crystal  space group  theory  result
NiCu2RbCl8  No. 147  r2SCAN+U+rVV10  mean Bader charge (Rb) 0.88 e; mean Bader charge (Cu) 0.99 e; mean Bader charge (Ni) 1.17 e; mean Bader charge (Cl) -0.50 e
VCdCsBr6  No. 5  r2SCAN+U+rVV10  mean Bader charge (Cs) 0.88 e; mean Bader charge (Cd) 1.09 e; mean Bader charge (V) 1.66 e; mean Bader charge (Br) -0.60 e